DFT results

a 6-atom Mo cluster on bare Si0.5Ge0.5(100), with buckled dimers (p(2×2)) (lowest form found, unreacted with the surface) was studied in HSE06+D3(BJ)//r²SCAN+rVV10 (remark: the same calculation in r2SCAN+rVV10 missed its lab check; may include a change of the surface itself; an atom lies within the surface; a much lower form may have been missed; a larger cell may hold a lower, longer shape; rests on an intact structure that is metastable against reacting with the surface; the program warned about an electronic state), where its energy to split into adsorbed clusters of 4 and 2 atoms equals 0.82 eV. Within r²SCAN, an In atom (bonded to 6 O; 3.94 Å from the defect) at interstitial H (charge -1; as a hydroxyl; nearest metals Zn at 2.3 Å, Ga at 2.4 Å, Zn at 2.7 Å, In at 2.8 Å and Ga at 2.8 Å) in amorphous multicomponent oxide with In, Ga and Zn cations in a mole ratio of 3:1:2 (remark: such values missed their lab check, which had only other elements; a learned potential made the glass; it may ionize in a larger cell; metals trap two of the electrons, and in HSE06 such forms are almost never as stable as charge +1; includes a lasting rearrangement of the glass) is found to have a quadrupole coupling C_Q of ¹¹⁵In of -190 MHz and a field-gradient asymmetry η of 0.85. An O atom (bonded to 1 In, 1 Ga and 2 Zn; to 1 In, 2 Ga and 1 Zn without the defect; 3.55 Å from the defect) at interstitial H (charge +1; as a hydroxyl; nearest metals Ga at 2.5 Å, In at 2.6 Å, In at 2.7 Å, In at 2.9 Å and Ga at 2.9 Å) in InGaZnO₄ (amorphous) was studied in r²SCAN (remark: such values missed their lab check; a learned potential made the glass; includes a lasting rearrangement of the glass; the sign means little, as η is near 1), where its quadrupole coupling C_Q of ¹⁷O equals 2.47 MHz and its field-gradient asymmetry η equals 0.93. amorphous indium gallium zinc oxide (In:Ga:Zn = 4:2:3 in atomic ratio) with interstitial hydrogen (168-atom sample no. 3, Fermi level at the conduction band minimum, against ½H2) was studied in r²SCAN (remark: a learned potential made the glass; the activation energy is too high, to judge by measurements; corrected for the glass's own relaxation), where its lowest formation energy plus long-range migration barrier (charge +1) equals -0.11 eV. The band of the symmetric Ge-H stretch of GeH2 bonded to two Ge (2 modes per cell) at the reacting site before the step H* + H* → H2(g) (with both atoms from the first of two neighbouring top atoms that aren't dimerised (GeH-H and GeH-H); each site atom also has an outer H) on H-capped (001) face of germanium with 2×1 periodicity (2.6 nm² cell) was studied in r²SCAN+rVV10, where its harmonic wavenumber (intensity-weighted mean) equals 2068 cm-1, its anharmonic wavenumber (Morse estimate) equals 1989 cm-1 and its harmonic wavenumber with D in place of H equals 1470 cm-1. Within LDA, a 3-layer stack of MoSe2 in AbA BaB AbA stacking (sites lettered from the bottom, anions in capitals) (remark: not checked against measurements) is found to have a lattice constant (fixed at the lone layer's) of 3.244 Å, an electrostatic potential step (vacuum above minus below) of 0.0 mV and an out-of-plane 2D polarization (positive upward) of 0.000 pC/m. Within transition-state theory on optB88-vdW//r²SCAN+rVV10, tetrakis(dimethylamido)zirconium adsorbed on a full inhibitor layer of aniline (bound by aniline → C6H6N* + ½ H2; 4.5 per nm²) on TiN(100) (clean surface) (1.78 nm² cell) (remark: not checked against measurements; its electronic state is in doubt; with estimated vibrations) is found to have a log10 of the rate constant of molecular desorption in s⁻¹ (150 °C) of 10.0, a log10 of the rate constant of molecular desorption in s⁻¹ (250 °C) of 11.7 and a log10 of the rate constant of molecular desorption in s⁻¹ (350 °C) of 12.9. Within transition-state theory on rev-vdW-DF2//r²SCAN+rVV10, MoOF4 adsorbed on a-MoO₃ surface (4.1 OH nm⁻²) representing the native oxide of molybdenum (1.46 nm² cell) (remark: not checked against measurements; one patch of a glass that a learned potential made) is found to have a Arrhenius activation energy of molecular desorption (250 °C) of 0.73 eV, a log10 of the rate constant of molecular desorption in s⁻¹ (150 °C) of 8.2, a log10 of the rate constant of molecular desorption in s⁻¹ (250 °C) of 9.9, a log10 of the rate constant of molecular desorption in s⁻¹ (350 °C) of 11.0 and a log10 of the rate constant of molecular desorption in s⁻¹ (450 °C) of 11.8. Within r²SCAN+rVV10, polar orthorhombic (Pca21) Hf0.5Zr0.5O2 with Y on 6.25% of the cation sites and compensating vacancies on 1.56% of the O sites ((001) film at +3% biaxial strain, one quasi-random Hf15Zr15Y2O63 cell) is found to have a volume per cation site of 35.33 Å³, a mean polar displacement of the anions from their fluorite sites of 0.233 Å and a mean in-plane stress (positive if tensile) of 11.0 GPa. Within scalar-relativistic PBE0, a free pair of neutral sulfur and chlorine atoms (lowest electronic state found, head-on collision, by centre-of-mass energy) (remark: not checked against measurements) is found to have a distance of closest approach (at 1000 eV) of 0.4339 Å and a distance of closest approach (at 3000 eV) of 0.2703 Å. Within r²SCAN + Boltzmann transport with a constant mean free path, C14 HfOs₂ (r2SCAN structure) (remark: this method missed its lab check; the bands' parts of the mean Hall coefficient nearly cancel, so unequal scattering could change even its sign) is found to have an ordinary weak-field Hall coefficient at 295 K (negative if electron-like) (field along a) of 0.348 ×10⁻¹⁰ m³/C, an ordinary weak-field Hall coefficient at 295 K (negative if electron-like) (field along c) of -3.65 ×10⁻¹⁰ m³/C and an ordinary weak-field Hall coefficient at 295 K (negative if electron-like) (averaged over directions) of -0.983 ×10⁻¹⁰ m³/C. the gas-phase dissociative ionization e⁻ + FeCpH(CO) → FeH(CO) + Cp⁺ + 2 e⁻ was studied in B2GP-PLYP-D3(BJ)//ωB97X-D3(BJ) (remark: not checked against measurements; spin-contaminated), where its thermochemical threshold energy at 0 K equals 11.29 eV. Within r²SCAN+rVV10, parallel bilayer GaSe (lower)/ZrSe₂ (upper) under interlayer sliding (initial stacking AbbA BcA, final stacking AbbA CaB) (sites lettered from the bottom, anions in capitals, strained to a common lattice) (remark: not checked against measurements; the shear stress is rough) is found to have a peak interlayer shear stress (out of AbbA BcA stacking) of 353 MPa. Within rev-vdW-DF2//r²SCAN+rVV10, the ligand transfer F* + SiHCl(CH3)2 → H* + SiFCl(CH3)2, which hands H to the added Al atom (originally bonded to 5 F) on α-AlF3(01-12) with one added AlF3 unit (1.92 nm² cell) (remark: not checked against measurements) is found to have an adsorption energy before reaction (negative if bound) of -0.91 eV, a reaction energy (from the separated reactants to the separated products) of 0.23 eV, a reaction energy (from the separated reactants to the adsorbed products, before desorption) of -0.90 eV and a desorption energy of the gaseous product of 1.13 eV. The reaction HfCpCl3 → HfCl3* + C5H5* (HfCpCl3 = trichloro(cyclopentadienyl)hafnium) on Cu(111) (clean surface) (0.88 nm² cell) was studied in rev-vdW-DF2//r²SCAN+rVV10 (remark: r2SCAN+rVV10 missed its lab check on barriers), where its activation barrier (from the adsorbed state) equals 0.97 eV and its transition-state energy (relative to the separated reactants) equals 0.31 eV. Within LDA, perovskite-phase SrHfO₃ with Ca occupying 2 of the Sr sites in 8 formula units (one quasi-random cell, stress-free, space group P21/m, pseudocubic axes a ≤ b ≤ c, single domain at 0 K and fixed strain) (remark: not checked against measurements) is found to have a permittivity between fields of ±1 MV/cm (along a) of 31.3, a polarization induced by 1 MV/cm (along a) of 2.68 μC/cm² and an energy density stored at 1 MV/cm (along a) of 1.34 J/cm³. Within B2GP-PLYP-D3(BJ)//ωB97X-D3(BJ), gaseous POCl (name: chlorooxophosphorus) (remark: not checked against measurements) is found to have a vertical ionization energy of 11.36 eV, an adiabatic ionization energy of 10.97 eV, a vertical electron affinity of 0.98 eV, an adiabatic electron affinity of 1.34 eV and an anion vertical detachment energy of 1.59 eV. An N atom (bonded to 1 Si at 1.84 Å, 1 Al at 1.91 Å and 2 Ga at 1.98 to 2.06 Å; 5.1 Å from the defect's centre; 0.7 Å into the Al0.25Ga0.75N from the interface at the N face (000-1) of Al0.25Ga0.75N) at an N vacancy (charge +2; spin moment 1 μB; 1.8 Å into the amorphous Si3N4 from the interface at the N face (000-1) of Al0.25Ga0.75N) in a stack of polar-oriented Al₀.₂₅Ga₀.₇₅N with Si₃N₄ overlayers was studied in HSE06 (remark: one small model of the interface), where its intrinsic-atomic-orbital (IAO) charge of N (ground state) equals -0.95 e. Within ωB97M-V//ωB97X-D3(BJ), the gas-phase dissociation ZrCl(OMe)2⁻ → Zr(OMe)2 + Cl⁻ (remark: not checked against measurements; a ground state's spin is unsure; spin-contaminated) is found to have a dissociation energy at 0 K of 2.42 eV. F on O's site next to a vacancy of Ga in β-Ga2O3 (C2/m) (charge +1, spin 3/2, on the Ga site with 4 O at a mean 1.84 Å and the O site with 3 Ga at a mean 1.91 Å, about Cs symmetry, nucleus: Ga with 6 O at 1.93 to 2.07 Å, 1.99 Å from the atom with the most spin, mean of 2 alike) was studied in PBEsol on HSE06 geometries (remark: the ground state is unsure; the isotropic part lacks core polarization), where its isotropic ⁶⁹Ga hyperfine coupling a equals -26.2 MHz and its axial ⁶⁹Ga hyperfine coupling b (A∥ = a + 2b) equals -0.21 MHz. Within rev-vdW-DF2//r²SCAN+rVV10, the reaction O(surface) + 2 HF(g) → 2 F(surface) + H2O(g) on fluorinated α-Al₂O₃ (0001) surface, bridging F density 15.3 nm⁻², following replacement of 0.7 O nm⁻² at 2 F per O (1.37 nm² cell) (remark: not checked against measurements; a rebuilt layer, which a real surface needn't reach) is found to have a mean reaction energy (from zero up to this coverage) of -0.15 eV. Within RPBE, the Σ43 (335)[1-10] symmetric tilt grain boundary in rock-salt TiC (remark: not checked against measurements) is found to have a grain boundary energy of 1.728 J/m². Within rev-vdW-DF2//r²SCAN+rVV10, Zr(NMe2)4 adsorbed on hydroxylated wurtzite ZnO(10-10), with 3.0 terminal OH, 3.0 bridging OH and 3.0 H2O per nm² (coverage 0.75 per nm², reacted: ZrC8H25N4 (with H from the surface, on O), 1 C-H bond opened and 1 N-H bond formed) (remark: not checked against measurements; other products may be lower) is found to have a reactive adsorption energy from the gas (negative if exothermic) of -1.95 eV. gaseous GeH(CF3) (name: hydrido(trifluoromethyl)germanium) was studied in ωB97M-V without VV10//ωB97X-D3(BJ), where its dipole moment equals 2.49 D.